First-principles data

- AgSnGaF$_{6}$ (space group P312, #149): DFT-PBEsol volume 15.1 Å³ per atom
- SrSbH (space group R3m, #160): PET-OMat-S (machine-learned potential) shear modulus (Hill average) 14.21 GPa, Young's modulus (Hill average) 36.32 GPa, elastic constant C11 46.07 GPa, elastic constant C12 18.17 GPa, elastic constant C13 19.77 GPa, elastic constant C33 38.49 GPa
- Cd$_{5}$HgSTe$_{5}$ (space group P3m1, #156): DFT (r2SCAN) energy of formation -0.52 eV per atom
- LuAgO (space group P4/nmm, #129): DFT-PBEsol lattice constant a 3.749 Å, lattice constant c 7.219 Å, density 9.780 g/cm³, mean distance to the nearest neighbour 2.375 Å